Calculated properties

ordered Ge0.5Si0.5O2 (100) surface in Pmn2_1, no. 31, t_film = 5.6 Å by DFT (PBEsol) -> electron affinity (EA) 5.1 eV
ordered W0.5Mo0.5Si2 in P-1, no. 2 by DFT (PBEsol) -> a-axis length 3.199 Å, b 4.517 Å, length of lattice vector c 6.393 Å, calculated density 8.138 g/cm3, mean nearest-neighbor separation 2.591 Å, average nearest-neighbor distance around Mo (CN = 10) 2.606 Å
YTaO4 (100) surface in P2_1, no. 4, t_film = 10.3 Å by HSE06@PBE -> electron affinity (EA) 3.0 eV
Fe2As in P4/nmm by DFT (PBEsol) -> a-axis length 3.573 Å, length of lattice vector c 5.760 Å, calculated density 8.430 g/cm3, mean nearest-neighbor separation 2.359 Å, minimum interatomic distance 2.357 Å; vs experimental value: a = 3.634, c = 5.985 Å (Cu2Sb type)
ordered In0.5Al0.5As in P1, no. 1, neutral indium-site vacancy (V_In) (site 2 of 3), 24-atom simulation cell by r2SCAN meta-GGA -> average outward relaxation of the first-neighbor shell around the defect -0.248 Å, maximum host-atom displacement Δr_max 0.312 Å
CdCl2 in R-3m, no. 166, neutral chlorine-site vacancy (V_Cl), in the cadmium-rich limit, using a cell of 48 atoms by DFT-LDA (remark: doubtful: it includes the strain energy of another functional's geometry) -> energy of formation 1.9 eV
CrCo3S4Br4, sheet by PET-OMat-S (machine-learned potential) -> ΔE_f -0.5 eV/atom
SiC in P63/mmc by r2SCAN meta-GGA -> calculated energy gap 0.0 eV; vs experimental value: SiC (4H, P63mc): band gap 3.23 eV (approximate)
TiMoSi2 in Pmn2_1, no. 31 by r2SCAN meta-GGA (remark: doubtful: it includes the strain energy of another functional's geometry) -> ΔE_f -0.5 eV/atom
SnGeSb2Te5 in Cm, no. 8 by DFT (PBE) -> ΔE_f -0.1 eV/atom
TiNiGe in Pnma, no. 62 by PET-MAD-S 1.6 (machine-learned potential) -> cell volume per atom 14 Å³/atom
BiSbSTe2 in R3m, no. 160, sheet, layer number N = 1 by DFT-LDA -> calculated energy gap 1.2 eV